Calculated properties

## the gas-phase reaction InMe2(OiPr) + H2O → InMe2(OH) + iPrOH
CCSD(T)//PBE0-D3(BJ) results
remark: not checked against measurements; the saddle lies below the separated products; the reactants first form a complex; the barrier from the reactants' complex may be much higher
apparent enthalpy barrier of the single step at 298 K, relative to infinitely separated reactants: -55.1 kJ/mol

## gas-phase reaction cyclo[C(CH3)(SiH3)CHCHCHCH] → cyclo[CH(CH3)CHCHCHCH] + SiH2
RPBE//ωB97M-V results
remark: the same calculation in ωB97M-V missed its lab check on main-group barriers
one-step enthalpy of activation, 298 K: 239.4 kJ/mol

## abstraction SiH2Cl2(g) + SiH3(g) → SiH2Cl(g) + SiH3Cl(g)
r2SCAN-D4//ωB97X-D3(BJ) results
remark: the same calculation in ωB97M-V missed its lab check on activation energies
298 K activation enthalpy for the doublet channel measured from the separated-reactant asymptote: 60.3 kJ/mol

## the gas-phase reaction V(NEt2)4 + H2O → V(NEt2)3(OH) + HNEt2
r2SCAN-D4//PBE0-D3(BJ) results
remark: not checked against measurements; the barrier from the reactants' complex may be much higher
apparent enthalpy barrier of the single step at 298 K, relative to infinitely separated reactants: 17.2 kJ/mol

## gas-phase reaction SiH3(OtBu) → SiH2 + tBuOH
ωB97M-V//PBE0-D3(BJ) in PySCF results
remark: not checked against measurements
Δ‡H at 298 K (one step): 312.9 kJ/mol

## gas-phase reaction Hf(NMe2)3(OEt) → Hf(NMe2)3(OH) + C2H4
PBE0-D3(BJ) results
remark: not checked against measurements
Δ‡H at 298 K (one step): 273.0 kJ/mol
ΔS‡ (298 K, 1 bar), one step: -7 J/(mol K)

## gas-phase reaction Mo(EtCp)(CO)2(NO) + H2 → MoH(CO)2(NO) + EtCpH
r2SCAN-D4//PBE0-D3(BJ) results
remark: not checked against measurements; the saddle lies below the separated products; oxidative addition wasn't searched
apparent enthalpy barrier of the single step at 298 K, relative to infinitely separated reactants: 225.0 kJ/mol

## gas-phase reaction Ti(CH3CH(CH3)O)4 → TiH(CH3CH(CH3)O)3 + CH3C(CH3)O
RPBE//PBE0-D3(BJ) results
remark: the same calculation in ωB97M-V missed its lab check on main-group barriers
one-step enthalpy of activation, 298 K: 179.1 kJ/mol